- Ti3N4 (I-43d), on the lattice of Zr3N4: r²SCAN mean distance to the nearest neighbour 1.946 Å, mean distance from the Ti site to its 8 nearest neighbours 2.431 Å
- Cs2SrCl4 (I4/mmm), on the lattice of Cs2CaCl4: r²SCAN mean distance to the nearest neighbour 2.917 Å, mean distance from the Sr site to its 6 nearest neighbours 2.744 Å
- Zn3TeS2 (I212121), +3% biaxial strain in the (001) plane, other dimensions held: r²SCAN mean distance to the nearest neighbour 2.481 Å, shortest distance from Zn to its first shell of neighbours 2.430 Å, longest distance from Zn to its first shell of neighbours 2.681 Å
- Nb2WCN2 (Amm2), [010], [001] shear strain component = +1.5%: r²SCAN mean distance to the nearest neighbour 2.196 Å, shortest distance from C to its first shell of neighbours 2.220 Å, longest distance from C to its first shell of neighbours 2.243 Å
- GaAl3N4 (P-4m2), +2% biaxial strain in the (100) plane, other dimensions held: r²SCAN mean distance to the nearest neighbour 1.919 Å, shortest distance from Ga to its first shell of neighbours 1.966 Å, longest distance from Ga to its first shell of neighbours 1.977 Å
- Nb3Te2 (I4/mmm), under biaxial strain of +2% in the (001) plane, other dimensions fixed: r2SCAN+D3(BJ) mean distance to the nearest neighbour 2.907 Å, shortest distance from Te to its first shell of neighbours 2.899 Å, longest distance from Te to its first shell of neighbours 2.950 Å
- Ga2S2Te (Cc), ε = +3% along [100], all other strain components zero: HSE (remark: doubtful: two programs disagree under PBEsol) mean distance to the nearest neighbour 2.325 Å, shortest distance from S to its first shell of neighbours 2.220 Å
- Ti2HfCN2 (Imm2), with the lattice vectors of Ti2NbCN2: r²SCAN mean distance to the nearest neighbour 2.122 Å, mean distance from the Hf site to its 6 nearest neighbours 2.191 Å
- ordered Mg0.5Zn0.5Te (P-4m2), under biaxial strain of -2.25% in the (001) plane, other dimensions fixed: r²SCAN mean distance to the nearest neighbour 2.670 Å, shortest distance from Te to its first shell of neighbours 2.627 Å, longest distance from Te to its first shell of neighbours 2.741 Å
- Al2BiSbO8 (Cmmm), on the lattice of Sc2BiSbO8: r²SCAN mean distance to the nearest neighbour 2.038 Å, mean distance from the Al site to its 6 nearest neighbours 2.043 Å
- Ba2Sn (I4/mmm): GGA-PBEsol (remark: doubtful) mean distance to the nearest neighbour 3.493 Å, lattice constant c 13.55 Å
- CsFeF6 (R-3m), with the lattice vectors of FrFeF6: HSE mean distance to the nearest neighbour 1.934 Å, mean distance from the Cs site to its 12 nearest neighbours 3.325 Å